Simulation summary

formula & space group & system & functional & remark & result & measured \\
\hline
zinc-blende GaP & - & point defect Sn_P, 1-in-16 replacement & DFT-PBEsol & - & theoretical largest energy gap near the Fermi level 0.969 eV; theoretical occupied-unoccupied gap 0.000 eV & undoped GaP (zincblende, F-43m): band gap 2.3 eV (300 K) \\
Mo3CrN4 & P-3m1 & neutral point defect V_Mo (site 1 of 2), 32-atom cell, chemical potentials of the pure elements & DFT-PBEsol & doubtful & formation enthalpy 1.8 eV & - \\